Task: estimate the r2SCAN+rVV10 result for methoxo(methyl)bis(methylcyclopentadienyl)hafnium adsorbed on bare NiAl(110) (0.92 nm² cell).
Answer: minimum O(molecule)–Al(surface) distance 1.96 Å, relative lengthening of the molecule's most elongated Hf-O bond upon adsorption 11 % and Bader charge of the adsorbate -0.20 e